We ran G0W0@ωB97X-D3(BJ)//ωB97X-D3(BJ) on gaseous Co(SiCl3) (name: (trichlorosilyl)cobalt) (remark: not checked against measurements) and found that its negative of the energy of occupied level 7 relative to vacuum, counted from the highest, degenerate levels grouped is 11.0 eV, its negative of the energy of occupied level 8 relative to vacuum, counted from the highest, degenerate levels grouped is 11.1 eV, its negative of the energy of occupied level 9 relative to vacuum, counted from the highest, degenerate levels grouped is 11.3 eV, its negative of the energy of occupied level 10 relative to vacuum, counted from the highest, degenerate levels grouped is 11.3 eV, its negative of the energy of occupied level 11 relative to vacuum, counted from the highest, degenerate levels grouped is 12.0 eV and its negative of the energy of occupied level 12 relative to vacuum, counted from the highest, degenerate levels grouped is 12.0 eV. When Ga(P) in ZB InP (charge 0, spin 1, about C3v symmetry, nucleus: P with 4 In at 2.56 to 2.57 Å, 4.18 Å from the atom with the most spin, mean of 6 alike) is calculated with r²SCAN on HSE06 geometries (remark: the ground state is unsure), the spin density integrated over the atom's Voronoi cell is 0.074 electrons. We ran r²SCAN on the Co-Mn pair (Co on Cu's site and Mn on Cu's site) in Cu (Fm-3m) (108-site supercell, 4.38 Å apart, on lattice sites 4.37 Å apart, sharing 2 host neighbours, parallel moments) (remark: a lower filling of the d orbitals may be missing) and found that its atomic magnetic moment of cobalt is 1.88 μB and its atomic magnetic moment of manganese is 3.93 μB. We ran r²SCAN on PBEsol geometries on randomly placed Hf atoms on Al sites in NiAl (Pm-3m) (11.8 per 100 lattice sites, or 24% of the Al sites) (remark: not fully relaxed) and found that its electronic density of states at the Fermi energy, N(EF) is 0.44 states/(eV atom). When gaseous triplet Cu(SiH2Cl)(acac)Cl (acac: acetylacetonate) is calculated with ωB97X-D3(BJ) (remark: a species has a lower, rearranged form; a species is a high-lying triplet, not what would really form), the μ is 5.59 D. We ran HSE06-D3(BJ)//r²SCAN+rVV10 on the reaction N-Zr(NEtMe)3* + NH3 + NH3 → N-Zr(NH2)(NEtMe)2* + HNEtMe + NH3 (co-reactant's ligand exchange; following N-H* + Zr(NEtMe)4 → N-Zr(NEtMe)3* + HNEtMe; the grafted Zr is bonded to one NH and one NH2 of the surface) on β-Si3N4(0001) slab with 6.0 NH2 and 6.0 NH surface sites per nm² (A_cell = 1.50 nm²) (remark: not checked against measurements; includes a rearrangement of the surface) and found that its coadsorption energy of the two molecules before reaction (negative when bound) is -0.98 eV. When a hydroxyl's O at interstitial H (charge -1; with two electrons trapped on metals) in amorphous InGaZnO4 quenched at 3 K/ps is calculated with HSE06 ΔSCF on r²SCAN geometries (remark: a learned potential made the glass; without the cell's charged background, about 0.2 eV higher per unit of positive charge; some sites may ionize in a larger cell; some sites aren't minima in HSE06; most sites include a lasting rearrangement of the glass; most sites are probably less stable than at charge +1), the mean O 1s core-level binding-energy shift over 33 sites (relative to the O mean in the defect-free film) is 1.05 eV, the ΔBE(O 1s) relative to the O mean in the defect-free film (min of 33 sites) is -0.07 eV, the highest O 1s core-level shift among 33 sites, relative to the mean O 1s binding energy of the defect-free film is 2.19 eV, the O 1s XPS binding energy shift from the oxygen average of the defect-free film, mean of the 4 sites coordinated to 1 Ga and 1 Zn is 1.23 eV and the O 1s XPS binding energy shift from the oxygen average of the defect-free film, mean of the 4 sites coordinated to 2 In and 1 Zn is 1.39 eV. When a surface Si vacancy on C11b WSi2(103) with Si/W termination (without surface reconstruction) is calculated with r²SCAN (remark: not checked against measurements; this ideal face wouldn't be stable in equilibrium), the Vineyard attempt frequency along [010] is 11 THz and the imaginary frequency at the top of the migration barrier along [010], given as a positive number is 3.4 THz. We ran r²SCAN with semicore states on an O atom (bonded to 1 In, 1 Ga and 1 Zn at 1.80 to 2.20 Å) in amorphous In-Ga-Zn-O (In:Ga:Zn = 2:1:2) (sample 7, generated by quenching, no defect introduced) (remark: such values missed their lab check; a learned potential made the glass; the sign means little, as η is near 1) and found that its ¹⁷O QCC (C_Q) is 3.64 MHz. When gaseous Rh(C2H4)(CO) (name: carbonyl(ethylene)rhodium) is calculated with binary-encounter-Bethe (BEB) theory on G0W0 levels//ωB97X-D3(BJ) (remark: not checked against measurements), the maximum total electron-impact ionization cross section is 16.3 Å² and the position of the maximum in the electron ionisation cross-section is 76 eV. We ran ωB97M-V//ωB97X-D3(BJ) on SiH2Cl2 + CH3CH2OH → SiH2ClOCH2CH3 + HCl (gas-phase protonolysis) (remark: this method missed its lab check on activation energies; part of the path wasn't followed, so the barrier may be higher) and found that its enthalpy of activation at 298 K (singlet pathway, from separated reactants) is 28.2 kJ/mol. We ran HSE on Lu(Hf) in orthorhombic HfO2 (Pca2_1, orthorhombic) (charge +1, spin 1, about C1 symmetry, nucleus: Hf with 7 O at 2.02 to 2.18 Å, 3.13 Å from the atom with the most spin) (remark: a lower, rearranged state exists; the electron may be partly the host's own; the isotropic part lacks core polarization) and found that its smallest-magnitude principal value of the ¹⁷⁷Hf hyperfine tensor is -13.6 MHz, its intermediate-magnitude principal value of the ¹⁷⁷Hf hyperfine tensor is -14.4 MHz and its ¹⁷⁷Hf A-tensor eigenvalue of largest magnitude is -15.0 MHz.